Computed values

* Hf2Co2Ag (P4/mbm): GGA-PBEsol C33 200.6 GPa, C44 72.63 GPa, VRH Poisson's ratio 0.342, polycrystalline longitudinal sound velocity 4.372 km/s, transverse wave speed c_T in a polycrystalline solid 2.144 km/s, θ_D from elastic constants 287.6 K
* rhombohedral Li3NbS3Se (R3m, #160): GGA-PBEsol C33 15.32 GPa, C44 10.45 GPa, VRH Poisson's ratio 0.268, polycrystalline longitudinal sound velocity 2.997 km/s, transverse wave speed c_T in a polycrystalline solid 1.687 km/s, θ_D from elastic constants 184.6 K
* trigonal NaO9Rb2Ta3 (P-3m1, #164), fixed K2NaTa3O9 cell: GGA-PBEsol C33 352.2 GPa, C44 160.0 GPa, VRH Poisson's ratio 0.252, polycrystalline longitudinal sound velocity 7.139 km/s, transverse wave speed c_T in a polycrystalline solid 4.109 km/s, θ_D from elastic constants 584.2 K
* rhombohedral Co2NiSc4Zn (R-3m, #166): HSE C33 195.4 GPa, C44 50.18 GPa, VRH Poisson's ratio 0.295, polycrystalline longitudinal sound velocity 5.776 km/s, transverse wave speed c_T in a polycrystalline solid 3.115 km/s, θ_D from elastic constants 411.2 K
* tetragonal HfHgZr4 (P4/mmm, #123), fixed HfZr4Zn cell: r²SCAN C33 129.6 GPa, C44 67.95 GPa, VRH Poisson's ratio 0.389, polycrystalline longitudinal sound velocity 3.928 km/s, transverse wave speed c_T in a polycrystalline solid 1.673 km/s, θ_D from elastic constants 202.1 K
* hexagonal ordered Y2In0.5Ga0.5N (P-6m2, #187): HSE C33 177.1 GPa, C44 60.52 GPa, VRH Poisson's ratio 0.235, polycrystalline longitudinal sound velocity 5.490 km/s, transverse wave speed c_T in a polycrystalline solid 3.231 km/s, θ_D from elastic constants 389.9 K
* rhombohedral Al3Ir3Si (R-3m, #166): r²SCAN C33 356.7 GPa, C44 78.51 GPa, VRH Poisson's ratio 0.321, polycrystalline longitudinal sound velocity 5.450 km/s, transverse wave speed c_T in a polycrystalline solid 2.798 km/s, θ_D from elastic constants 381.3 K
* tetragonal CuK5O2Pt (P4/mmm, #123): GGA-PBEsol C33 71.89 GPa, C44 7.72 GPa, VRH Poisson's ratio 0.273, polycrystalline longitudinal sound velocity 3.522 km/s, transverse wave speed c_T in a polycrystalline solid 1.969 km/s, θ_D from elastic constants 214.2 K
* hexagonal COV2 (P63/mmc, #194): GGA-PBEsol C33 455.0 GPa, C44 95.06 GPa, VRH Poisson's ratio 0.314, polycrystalline longitudinal sound velocity 8.429 km/s, transverse wave speed c_T in a polycrystalline solid 4.389 km/s, θ_D from elastic constants 703.8 K
* tetragonal As4Nb2Si4TaW (I4mm, #107), fixed TaWNb2Si4P4 cell: GGA-PBEsol C33 452.8 GPa, C44 131.0 GPa, VRH Poisson's ratio 0.254, polycrystalline longitudinal sound velocity 6.763 km/s, transverse wave speed c_T in a polycrystalline solid 3.885 km/s, θ_D from elastic constants 525.4 K
* tetragonal ordered Cd0.25Mg0.75Se (I-42m, #121): GGA-PBEsol C33 60.15 GPa, C44 22.05 GPa, VRH Poisson's ratio 0.360, polycrystalline longitudinal sound velocity 4.200 km/s, transverse wave speed c_T in a polycrystalline solid 1.962 km/s, θ_D from elastic constants 220.2 K
* trigonal STaTe3Zr (P3m1, #156): r2SCAN+rVV10 C33 38.95 GPa, C44 14.44 GPa, VRH Poisson's ratio 0.224